DFT results

Q: What does DFT (r2SCAN) give for In$_2$AuY in Cmcm, no. 63?
A: The N(E$_F$) with SOC is 0.41 per eV per atom.

Q: What does DFT (r2SCAN) give for Al$_2$GaAu$_8$ in C2/m, no. 12?
A: The N(E$_F$) with SOC is 0.22 per eV per atom.